DFT results

Calculations on S substituting for Ru at the coincidence interface of RuAl(110) with Ta-terminated WC-type TaN(0001) (A = 1.51 nm² per solute, coincidence lattice of 6:10 surface meshes, azimuthal rotation 24.7°, TaN strained by 1.6% and -0.5%) with DFT (PBEsol) (remark: the same calculation in r2SCAN missed its lab check; an idealized interface, with no sites tried inside the TaN; the conductor would break within itself first) yield a Rice-Wang ΔW_sep per solute, solute retained on the cleaved RuAl surface (< 0 embrittling) of -1.19 eV. With binary-encounter-Bethe (BEB) theory on Hartree-Fock orbitals with an ωB97M-V threshold, we obtain for gaseous ICl3 (name: iodine trichloride) (remark: not checked against measurements) a total ionisation cross section σ_ion for 100 eV electrons of 13.1 Å², a total ionisation cross section σ_ion for 200 eV electrons of 9.98 Å², a total ionisation cross section σ_ion for 500 eV electrons of 5.67 Å² and a total ionisation cross section σ_ion for 1000 eV electrons of 3.38 Å². Calculations on a Zr atom (bonded to 4 O) of gaseous tetramethoxozirconium (Zr(OMe)4) (gas phase, single molecule) with PBEsol ΔSCF on r2SCAN+rVV10 geometries (remark: its lab check passed, but lacked some of these elements; less sure for a transition metal in a compound) yield a Zr 3d5/2 binding energy shift relative to Zr bonded to 4 Cl in gas-phase ZrCl4 of -2.37 eV. With PBE0-D3(BJ)//ωB97X-D3(BJ), we obtain for gas-phase Nb(NH2)⁺ production via e⁻ + Nb(NH2)2 → Nb(NH2)⁺ + NH2 + 2e⁻ (remark: not checked against measurements) a thermochemical reaction threshold ΔE(0 K) of 10.51 eV. Calculations on a surface Ni atom (bonded to 6 Al and 4 Ni, and to Ti of the adsorbate; 0.1 Å below the adsorbate-free surface's top heavy atom) beside reacted TiI4 (split into I3Ti (on Ni) and I (on Al and Ni)) on clean (110)-oriented NiAl surface (at a coverage of 1.08/nm²) with RPBE ΔSCF on r2SCAN+rVV10 geometries (remark: its lab check passed, but had no case like this; other products may be lower) yield a Ni 2p3/2 BE (vs. EF, one-point calibration to experiment) of 853.28 eV and a ΔBE(Ni 2p3/2) vs. the substrate peak of 0.41 eV. Calculations on thermal RhAl ALD on the Al/Rh-terminated (110) face of RhAl with Rh(CH2CHCH2)(CO)2 in the first half-cycle and Al(CH3CH(CH2)CH3)3 in the second (doses: 10 Pa for 2 s then 100 Pa for 10 s, with 5 s purges) with a mean-field microkinetic model on rev-vdW-DF2 (worse than guessing on published processes) (remark: this model missed its lab check; the model has no sink for the precursor's carbon, so any that stays limits growth; unlimited, CVD-like growth from an endless supply of gas, with solid C favoured) yield a net Al loading per cycle at T = 400 °C of 5500 atoms/nm² and a net Rh loading per cycle at T = 400 °C of 7600 atoms/nm². Calculations on gaseous TaF5(OMe2) (name: (dimethyl ether)pentafluorotantalum) with B2GP-PLYP-D3(BJ)//ωB97X-D3(BJ) (remark: not checked against measurements) yield an ionisation energy (vertical) of 12.05 eV, an IE_ad (cation made up of loosely associated fragments) of 10.68 eV, an EA (adiabatic) of 0.36 eV and an anion vertical electron detachment energy (VEDE) of 1.21 eV. Calculations on titanium disilicide (space group Fddd, #70) (C54-type structure, setting with b < a < c, [011] tensile loading, remaining stresses relaxed to zero) with r2SCAN meta-GGA yield a lateral strain ε_lat parallel to [100] at 1% axial extension of 0.0 %, a lateral strain ε_lat parallel to [100] at 2.5% axial extension of -0.1 %, a lateral strain ε_lat parallel to [100] at 5% axial extension of -0.3 %, a lateral strain ε_lat parallel to [100] at 7.5% axial extension of -0.5 % and a lateral strain ε_lat parallel to [100] at 10% axial extension of -0.7 %. With rev-vdW-DF2 + harmonic transition-state theory, we obtain for inward diffusion of C at the Mo(110) surface (1.8 C atoms/nm², from its most stable site up to 2.15 Å deep to that 2.15 to 4.3 Å deep) a log₁₀(k/s⁻¹) at 200 °C of -9.1, a log₁₀(k/s⁻¹) at 300 °C of -5.2 and a log₁₀(k/s⁻¹) at 400 °C of -2.5. Calculations on gas-phase ZnCl⁺ production via e⁻ + Zn(GeH3)Cl → ZnCl⁺ + GeH3 + 2e⁻ with r2SCAN-D4//ωB97X-D3(BJ) (remark: not checked against measurements) yield a thermochemical reaction threshold ΔE(0 K) of 12.01 eV. With HSE06 hybrid DFT, we obtain for an O vacancy with added H near the interface of amorphous Al2O3 on amorphous SiO2 (0.6 Å into the amorphous Al2O3 from interface 1) (remark: one site in one model; one charge is only metastable; the glass itself may hold the carrier; includes a wider rearrangement of the stack; this method missed its lab check) a +1/0 trap level above the valence band edge of amorphous Al2O3 of 5.87 eV. Calculations on an O atom (bonded to 2 In and 1 Zn; 2.98 Å from the defect) at an O vacancy holding one H (charge +1; as H on metal; the missing O was bonded to 2 In and 1 Zn; nearest metals In at 2.0 Å, Zn at 2.1 Å, In at 2.2 Å, In at 3.1 Å and Zn at 3.7 Å) in amorphous ternary oxide containing indium and zinc in a mole ratio of 1 to 1 with HSE06 on r2SCAN geometries (remark: such values missed their lab check; a learned potential made the glass; the sign means little, as η is near 1) yield a ¹⁷O quadrupole coupling constant (C_Q) of -4.80 MHz.